{"compound": "CaCo4Be2B2", "space_group": "P-4", "method": "DFT-r2SCAN", "maximum local moment m_max [μ_B]": 0.75, "magnetisation μ_0M [T]": 0.00, "magnitude of the spin polarisation P at the Fermi energy [%]": 0.0, "energy advantage of parallel spin alignment over the best alternative arrangement [meV per magnetic atom]": -28}
{"compound": "FeHfTa4O13", "space_group": "Cm", "method": "DFT-PBE", "maximum local moment m_max [μ_B]": 3.23, "magnetisation μ_0M [T]": 0.17, "magnitude of the spin polarisation P at the Fermi energy [%]": 100, "energy advantage of parallel spin alignment over the best alternative arrangement [meV per magnetic atom]": 0.0}